At the scalar-relativistic LDA level, an isolated neutral Hf–Hg atom pair (lowest electronic state found, unrestricted calculation) (remark: unlike r2SCAN's) shows a number of unpaired electrons (n_α − n_β) at r = 0.6 Å of 0.00, a number of unpaired electrons (n_α − n_β) at r = 0.7 Å of 0.00, a number of unpaired electrons (n_α − n_β) at r = 1.8 Å of 2 and a number of unpaired electrons (n_α − n_β) at r = 2 Å of 2. According to scalar-relativistic MP2, an isolated neutral La–Re atom pair (lowest electronic state found, unrestricted calculation) (remark: less sure, as one determinant describes the pair poorly; unlike r2SCAN's) has a number of unpaired electrons (n_α − n_β) at r = 2.2 Å of 0.00.